DFT results

formula	space group	case	theory	remark	result
BeSiSb2	I-42d	-	DD-RSH-CAM with spin-orbit coupling	-	theoretical band gap 0.67 eV
ordered In0.5Al0.5Bi	No. 122	(1 0 1) slab	r²SCAN+rVV10	-	surface energy 0.57 J/m2
germanium difluoride (GeF2)	No. 19	(1 1 2) slab	r²SCAN+rVV10	-	surface energy 0.27 J/m2
Hf3TiGe7TcF32	No. 8	-	r²SCAN+rVV10	the magnetic order is undecided	largest atomic moment 3.49 μB; magnetisation 0.09 T; lead of parallel spins over the best other order 0.0 meV per magnetic atom
TiW2Cd	No. 129	(0 0 1) slab	r2SCAN meta-GGA	-	work function 3.79 eV
Ga5Al3SiO14	No. 146	(12-32) slab	r2SCAN meta-GGA	-	surface energy 1.56 J/m2
BiAl(BO3)2	No. 148	-	HSE06 hybrid DFT	-	theoretical least direct gap 5.79 eV
thallium(I) borohydride (TlBH4)	No. 216	(2 1 0) slab	r²SCAN+rVV10	about 0.3 eV more on a face of like energy	semilocal electron affinity 2.09 eV; semilocal ionisation energy 6.28 eV
HgAl2SiSe4S2	No. 81	(0 0 1) slab	HSE06, as a correction to r²SCAN+rVV10	-	ionisation energy by HSE06 at the most stable face 6.71 eV; electron affinity by HSE06 4.49 eV
LuCoSi	Pnma	-	r2SCAN meta-GGA	-	largest atomic moment 0.84 μB; magnetisation 0.00 T; size of the spin polarisation at Fermi level 0.00 %; lead of parallel spins over the best other order -19 meV per magnetic atom
Mg19OsS20	No. 47	-	r²SCAN+rVV10	-	shear modulus 57 GPa; Young's modulus 140 GPa
Zn6In5GaAs6Te6	No. 1	(3 -2 3) slab	r²SCAN+rVV10	-	surface energy 0.57 J/m2
Ti9Zn8N6	P-3	no spin	r2SCAN meta-GGA	-	energy of formation -1.07 eV/atom
Ba3Cu4P2	No. 164	(01-13) slab	r2SCAN meta-GGA	on (01−13), nearest to Ba and P	barrier to splitting gaseous NH3 in r2SCAN 0.10 eV; barrier to splitting adsorbed NH3 in r2SCAN 0.82 eV; transition-state energy for splitting NH3 in r2SCAN 0.1 eV; energy of NH3's fragments side by side in r2SCAN -0.61 eV
WCo6Pt	No. 38	elements: metals	r2SCAN meta-GGA	-	energy of the cheapest swap of two unlike atoms -0.80 eV
AgMg2AlTe4	No. 121	-	HSE06 with spin-orbit coupling where it matters, at 300 K	-	density-of-states mass of the holes in HSE06 0.74 mₑ
Ni30OsSi9	No. 87	-	r2SCAN meta-GGA	the magnetic order is undecided	net moment 0.08 μB/atom
LiNd3CuHf(SO4)4(TeO3)4	No. 1	-	harmonic phonons (r²SCAN+U, with PBEsol+U's Born charges)	-	lowest optical phonon at Γ (negative if imaginary) by r2SCAN+U 62 cm⁻¹; highest phonon at Γ without the LO shift by r2SCAN+U 1214 cm⁻¹; lowest phonon among the waves that double the cell (negative if imaginary) by r2SCAN+U 30 cm⁻¹; most imaginary phonon (negative, or 0 if there is none) by r2SCAN+U 0 cm⁻¹; top of the phonon spectrum by r2SCAN+U 1263 cm⁻¹; mean phonon frequency by r2SCAN+U 426 cm⁻¹
Nb3Ag	No. 12	-	r2SCAN meta-GGA	-	density 9.01 g/cm³; energy above competing phases 25 meV/atom; cohesive energy 5.52 eV/atom; states at Fermi level 1.04 per eV per atom
ordered Cs0.5Rb0.5PS3	No. 59	-	HSE06 hybrid DFT	-	theoretical least direct gap 2.93 eV; theoretical band gap with spin-orbit coupling 2.92 eV
ErPdSb	No. 216	-	r2SCAN meta-GGA	4f moments left out	net moment 0.00 μB/atom
Ag2Pd2O7	No. 74	-	r2SCAN meta-GGA	the magnetic order is undecided	largest atomic moment 0.25 μB; magnetisation 0.12 T; size of the spin polarisation at Fermi level 33 %; lead of parallel spins over the best other order 8 meV per magnetic atom
PbTiSnO6	No. 29	-	HSE06 hybrid DFT	-	theoretical band gap 2.68 eV
RbScTe2	No. 140	-	r²SCAN+rVV10	-	volume 36.7 Å³/atom
La3Al2B3O12	No. 230	-	r2SCAN meta-GGA	-	volume 10.3 Å³/atom
calcium nitride fluoride (Ca2NF)	No. 141	-	r2SCAN meta-GGA	-	volume 15.3 Å³/atom
SrCoAs	No. 198	-	r2SCAN meta-GGA	-	density 5.28 g/cm³; energy above competing phases 246 meV/atom; cohesive energy 3.75 eV/atom
V3Rh2B4	No. 71	(0 1 0) slab	r2SCAN meta-GGA	-	surface energy 2.25 J/m2
Mo5O2S8	No. 63	-	HSE06 hybrid DFT	-	theoretical least direct gap 1.80 eV; theoretical band gap with spin-orbit coupling 1.57 eV
La2TeS2	P-3m1	-	r²SCAN+rVV10	-	shear modulus 25 GPa; Young's modulus 66 GPa
B2 VRu	-	(1 1 0) slab	r2SCAN meta-GGA	-	work function 4.80 eV
ordered Mg0.8Cd0.2Te	No. 87	(3 1 0) slab	HSE06, as a correction to r²SCAN+rVV10	-	ionisation energy by HSE06 4.97 eV; electron affinity by HSE06 4.35 eV